First-principles data

With HSE06, we obtain for a neutral Cu-on-Ir antisite (next to 12 Ir) in Ir3Cu [P4/mmm] (32-atom cell, Cu-rich) (remark: doubtful: it includes the strain energy of another functional's geometry) a ΔEf of 1.19 eV.